DFT results

CH7N7O4 [Pc, #7], at 2 GPa by EV93 -> computed band gap 2.26 eV
zinc monoselenide [P6_3mc, #186] by HISS -> computed band gap 2.96 eV [expt.: ZnSe (F-43m): band gap = 2.7 eV (p-type)]